| compound | symmetry | functional | crystal density [g/cc] | formation energy ΔE_cp relative to the most competing phases [meV atom⁻¹] | cohesive energy of the solid [eV per atom] |
|---|---|---|---|---|---|
| HfSeI2 | C2/m | DFT-PBE | 5.01 | 13 | 3.97 |